{"formula": "porous OSG (SiCOH) network of composition Si₂₇C₁₈O₄₅H₅₄ with three Si atoms for every two methyl groups", "case": "one Xe atom, lowest-energy site in one cell, centered 3.23 Å from the nearest atom of the pristine glass, shortest contact Xe–H 3.27 Å", "xc": "rev-vdW-DF2 on r2SCAN+rVV10 geometries", "remark": "not checked against measurements; the glass is a bond-switching model", "binding energy of the dissolved species in the host (free gas as zero, negative if bound) [eV]": -0.25}
{"formula": "a-AlN", "case": "one N2 molecule, lowest-energy site in one cell, centered 1.93 Å from the nearest atom of the pristine glass, shortest contact N–Al 2.11 Å", "xc": "PBE0-D3(BJ) on r2SCAN+rVV10 geometries", "remark": "not checked against measurements; a learned potential made the glass; bonds of the glass change; for the intact gas, which may also react with the glass; the gas is partly an ion, which semilocal DFT favours", "binding energy of the dissolved species in the host (free gas as zero, negative if bound) [eV]": 1.77}
{"formula": "an extra Al atom in amorphous MgAl2O4", "case": "charge +3, Fermi level at mid-gap, mean over cells' lowest sites", "xc": "PBEsol on r2SCAN geometries", "remark": "not checked against measurements; a learned potential made the glass", "dissolution energy relative to bulk Al [eV]": -1.80, "E_sol (ref. free Al atom) [eV]": -5.61}
{"formula": "TiN", "sg": "Fm3̄m", "case": "interstitial tantalum (Taᵢ)", "xc": "RPBE on r2SCAN geometries", "remark": "not checked against measurements; it pushes an atom of Ti off its site", "dissolution energy of Ta, referenced to bulk Ta [eV]": 9.73}
{"formula": "excess Pt atom in non-crystalline WN", "case": "initially placed in the largest voids and relaxed, averaged over sites", "xc": "PBEsol on r2SCAN geometries", "remark": "not checked against measurements; a learned potential made the glass; the glass settled further at some sites", "dissolution energy relative to bulk Pt [eV]": 0.61}
{"formula": "Ta", "sg": "Im3̄m", "case": "F–vacancy complex, F coordinated by 5 Ta, vacancy formation energy included, F from HF releasing H₂", "xc": "DFT (r2SCAN)", "remark": "not checked against measurements", "energy of solution ΔE_sol (ZPE not included) [eV]": 2.16, "solution energy E_sol including zero-point energy [eV]": 2.09}
{"formula": "excess Rh atom in non-crystalline Ru₇₂B₂₈", "case": "initially placed in the largest voids and relaxed, averaged over sites", "xc": "DFT (r2SCAN)", "remark": "not checked against measurements; a learned potential made the glass", "dissolution energy relative to bulk Rh [eV]": 0.79}
{"formula": "TaSi₂", "sg": "P6₂22", "case": "substitutional gold on the silicon site (Au_Si), rich conditions defined by equilibrium with the elemental solids or by vacancy formation energies falling to zero, other intermetallic or compound phases disregarded", "xc": "DFT (r2SCAN)", "remark": "not checked against measurements", "heat of solution of bulk gold at the Ta-rich limit [eV]": 0.84, "heat of solution of bulk gold at the Si-rich limit [eV]": 1.53}
{"formula": "an extra Ru atom in amorphous Hf2Si2O5N2", "case": "charge -1, Fermi level at mid-gap, mean over cells' lowest sites", "xc": "HSE06 on r2SCAN geometries", "remark": "not checked against measurements; a learned potential made the glass", "E_sol (ref. free Ru atom) [eV]": -1.95}
{"formula": "Ru", "sg": "P6₃/mmc", "case": "Cl–vacancy complex, chlorine uptake from gaseous Cl₂ at a site bordered by 9 Ru, counting the cost of creating the vacancy", "xc": "r2SCAN+rVV10 on rescaled r2SCAN geometries", "remark": "not checked against measurements", "energy of solution ΔE_sol (ZPE not included) [eV]": 3.52, "ΔE_sol (with r2SCAN ZPE correction) [eV]": 3.55}
{"formula": "MoN", "sg": "Pnma", "case": "Ag replacing N", "xc": "RPBE on r2SCAN geometries", "remark": "not checked against measurements; the perfect host can distort, which makes this less sure", "solution energy of Ag relative to bulk Ag and N₂ [eV]": 6.89}
{"formula": "single Ni atom inserted into an amorphous SiCN:H network with 39 at.% H", "case": "q = +2, E_F = E_g/2 above the VBM, average of the lowest-energy sites of all cells", "xc": "PBEsol on r2SCAN geometries", "remark": "not checked against measurements; the glass is a bond-switching model; the glass settled further in some cells; this method may prefer other sites", "dissolution energy relative to bulk Ni [eV]": 4.07, "E_sol (ref. free Ni atom) [eV]": -1.39}
{"formula": "WC", "sg": "P6̄m2", "case": "interstitial sodium (Naᵢ)", "xc": "PBEsol on r2SCAN geometries", "remark": "not checked against measurements", "dissolution energy of Na, referenced to bulk Na [eV]": 11.62}
{"formula": "extra Al atom in organosilicate glass (SiCOH), CH₂ bridge fraction 25%", "case": "q = +2, E_F = E_g/2 above the VBM, average of the lowest-energy sites of all cells", "xc": "DFT (r2SCAN)", "remark": "not checked against measurements; the glass is a bond-switching model", "dissolution energy relative to bulk Al [eV]": 4.24, "E_sol (ref. free Al atom) [eV]": 0.65}
{"formula": "hydrogenated amorphous SiCN with 21 atomic percent hydrogen (simulated as Si₄₆N₃₂C₂₆H₂₈)", "case": "one Cl2 molecule, lowest-energy site in one cell, centered 1.57 Å from the nearest atom of the pristine glass, shortest contact Cl–N 2.03 Å", "xc": "PBE0-D3(BJ) on r2SCAN+rVV10 geometries", "remark": "not checked against measurements; the glass is a bond-switching model; for the intact gas, which may also react with the glass; the gas is partly an ion, which semilocal DFT favours", "binding energy of the dissolved species in the host (free gas as zero, negative if bound) [eV]": 1.44}
{"formula": "Pd₂Si", "sg": "P6̄2m", "case": "O bound to the Pd vacancy, most favorable of the nonequivalent Pd sites, O in 2-fold Si coordination, counting the cost of creating the vacancy, chemical potentials of O from gaseous O₂ and of Pd from its elemental phase", "xc": "DFT (r2SCAN)", "remark": "not checked against measurements; the whole cell distorts, so it may depend much on the cell's size", "energy of solution ΔE_sol (ZPE not included) [eV]": -0.15, "solution energy E_sol including zero-point energy [eV]": -0.13}